DFT results

KTi2F7 (Cmmm), neutral F vacancy (site 1 of 3), 30-site supercell | LDA | mean density of states in a window of roughly ±0.4 eV centred on E_F 0.439 states/eV per atom | degree of spin polarisation around E_F 94.78 % | total spin moment per cell 7 μ_B | maximum spin magnetic moment on a single atom 1.176 μ_B
FrAuCl3 (I4/mmm), Te substituting for Cl (site 1 of 2), 1 in 24 | r2SCAN | total spin moment per cell 1 μ_B | maximum spin magnetic moment on a single atom 0.476 μ_B